Simulation summary

When TaWC2 (P4/mmm) is calculated with PW91 (remark: doubtful: it includes the strain energy of another functional's geometry), the excess enthalpy over a mechanical mixture of Fm-3m TaC and Fm-3m WC is -3.685 meV per atom.